| compound | system | theory | Zn-C distance (bond that the reaction forms) [Å] | Zn-C Mayer bond order (bond that the reaction forms) |
|---|---|---|---|---|
| activated complex through which Ta(CH3)3Cl2 and Zn(C2H5)2 exchange ligands in the gas phase to form Ta(C2H5)(CH3)2Cl2 and Zn(C2H5)(CH3) | singlet PES, step 2/2 | ωB97X-D3(BJ) | 2.12 | 0.53 |